Simulation summary

compound & symmetry & theory & remark & computed surface E$_g$ with a semi-local functional [eV] \\
\hline
zinc-blende GaP & F-43m & a search for surface states (r²SCAN) & - & 1.32 \\
Ag$_2$GeSe$_2$S & Cmc2$_1$ & a search for surface states (r²SCAN+rVV10) & - & 0.47 \\
MgHgZn2Se4 & I-42m & a search for surface states (r²SCAN+rVV10) & may differ on a face or cut of like energy & 1.35 \\
chalcopyrite AgInS$_2$ & I-42d & a search for surface states (r²SCAN) & may differ on a face or cut of like energy & 0.86 \\
Ag$_2$HgSiSeS$_3$ & Cm & a search for surface states (r²SCAN) & may differ on a face or cut of like energy & 0.67 \\
LaInO & P4/nmm & a search for surface states (r²SCAN, from the crystal's gap and with no slab) & with no slab calculated & 0.00 \\
Cu$_3$GeP$_7$ & P2$_1$/m & a search for surface states (r²SCAN) & - & 0.04 \\
zinc-blende BeTe & - & a search for surface states (r²SCAN) & - & 2.01 \\
stannite CuZn$_2$GaSe$_4$ & I-42m & a search for surface states (r²SCAN+rVV10) & may differ on a face or cut of like energy & 1.08 \\
cubic perovskite BaSnO$_3$ & - & a search for surface states (r²SCAN) & - & 0.56 \\
defect chalcopyrite CdAl$_2$Te$_4$ & - & a search for surface states (r²SCAN+rVV10) & may differ on a face or cut of like energy & 1.57 \\
Sc$_2$GeSe & I4$_1$/amd & a search for surface states (r²SCAN, from the crystal's gap and with no slab) & with no slab calculated & 0.00 \\